Crystal; Space group; System; Theory; Result
RbCu2In9; P6/mmm; -; r2SCAN+rVV10; bulk elastic modulus 43 GPa
BiSnSe2F; P4/nmm; -; DFT-HSE06; "computed direct gap E_g^dir 1.21 eV; computed SOC-corrected band gap 0.56 eV"
NbAl; Cmmm; -; DFT-r2SCAN; volume per atom 17 Å3/atom
Ca15Cu16CoO32; C2/m; -; r2SCAN+U; "ρ 4.91 g/cm^3; energy relative to competing phases 34 meV atom⁻¹"
Na4PbO4; P-1; -; r2SCAN+rVV10; "ρ 4.40 g/cm^3; energy relative to competing phases 35 meV atom⁻¹; cohesive energy 3.57 eV per atom"
MgHgSn2P4; I-4; -; DFT-r2SCAN; "ρ 4.83 g/cm^3; energy relative to competing phases 36 meV atom⁻¹; cohesive energy 2.99 eV per atom"
VFe2Be; Fm-3m; (110) surface; DFT-r2SCAN; surface energy γ 2.5 J/m²
ZrIn3(0 0 1) surface; I4/mmm; -; DFT-r2SCAN; non-dissociative NH3 adsorption energy with the r2SCAN functional -1.07 eV
MgZnSi2As4; I-4; Ge incorporated on the As sublattice; r2SCAN, against HSE06's band edges; "donor transition level below the conduction band minimum 1.71 eV; energy separation between the deepest defect level and the nearest band edge 0.69 eV; acceptor ionisation energy (E_A − E_V) 0.69 eV; defect capture barrier E_b (classical) 0.95 eV; acceptor PL peak energy 0.90 eV"
TiSi17N24; Pm; -; DFT-r2SCAN; "modulus of elasticity in shear 120 GPa; elastic modulus 310 GPa"
spinel CdGa2O4; Fd-3m; -; DFT-r2SCAN; volume per atom 11 Å3/atom
thortveitite-type Mn2As2O7; -; -; r2SCAN+U, with faces that a learned potential relaxed and DFT didn't; formation energy of a 5 nm nanoparticle from MLIP-relaxed slabs (no DFT relaxation) -1.673 eV per atom